Simulation summary

m-HfO₂, substitutional I on the Hf site (IHf)
functional: the study of a defect in HSE06 (with r²SCAN's lattice and size correction)
HSE06 donor charge transition level below the conduction band minimum: 2.69 eV
acceptor transition level of the defect above the valence band maximum (HSE06): 3.03 eV
depth of the deepest CTL from the closest band edge (HSE06 hybrid functional): 2.69 eV